DFT results

According to transition-state theory on r2SCAN+rVV10, the reaction Ru(chd)(CO)2* + H2 → RuH(CO)2(chd·H)* (and then RuC8H10O2 leaves to the gas) on amorphous Si3N4 with 4.3 NH2 and 4.3 NH per nm², carrying the product of Ru(chd)(CO)3 → Ru(chd)(CO)2* + CO (1.16 nm² slab cell, gas phase at 10 Pa) (remark: not checked against measurements; an upper limit; its edge-sharing tetrahedra may be unusually reactive; one patch of a glass that a learned potential made; the slab has a lower form) has a log10 of the net turnover frequency in s⁻¹ at 150 °C, neglecting competing reactions of -4.8, a log10 of the net turnover frequency in s⁻¹ at 250 °C, neglecting competing reactions of -3.2, a log10 of the net turnover frequency in s⁻¹ at 350 °C, neglecting competing reactions of -2.0 and a log10 of the net turnover frequency in s⁻¹ at 450 °C, neglecting competing reactions of -1.2.